the gas-phase dissociative ionization e⁻ + SiH3(CH2Ph) → SiH2(CH2Ph)⁺ (rearranged) + H + 2 e⁻ was studied in PBE0-D3(BJ)//ωB97X-D3(BJ) (remark: not checked against measurements), where its 0 K thermochemical threshold energy equals 10.08 eV.